Calculated properties

* Rh(111) (clean surface), ordered monolayer of the phosphonic acid C8H19O3P (R-PO(OH)2 → RPO3* + H2, R = octyl), 4.6 molecules per nm², 2 per cell: optB88-vdW on rev-vdW-DF2 geometries (remark: not checked against measurements; noisy by about 0.05 eV) work function of the uncoated surface 5.46 eV
* Ir(111) (clean surface), ordered monolayer of the thiol C6HF5S (R-SH → RS* + ½ H2, R = pentafluorophenyl), 2.62 molecules per nm², 1 per cell: r²SCAN+rVV10 on rev-vdW-DF2 geometries (remark: not checked against measurements) work function of the uncoated surface 5.65 eV
* Al(111) (clean surface), ordered monolayer of the alcohol C8H18O (R-OH → RO* + ½ H2, R = octyl), 4.15 molecules per nm², 2 per cell: BEEF-vdW on rev-vdW-DF2 geometries (remark: not checked against measurements) work function of the uncoated surface 4.28 eV
* Ta(110) (clean surface), ordered monolayer of the phosphonic acid C12H24F3O3P (R-PO(OH)2 → RPO3H* + ½ H2, R = 12,12,12-trifluorododecyl), 3.72 molecules per nm², 2 per cell: optB88-vdW on rev-vdW-DF2 geometries (remark: not checked against measurements; noisy by about 0.05 eV) work function of the uncoated surface 4.98 eV